{"formula": "W2Mo2S7Se", "sg": "No. 156", "case": "biaxially strained by +0.75% in the (0001) plane", "xc": "GFN1-xTB (tight binding)", "remark": "doubtful: it relaxed to a cell whose proportions differ from the given one's by over 8%", "lowest zone-centre optic mode frequency (negative when imaginary) [cm⁻¹]": 14.93}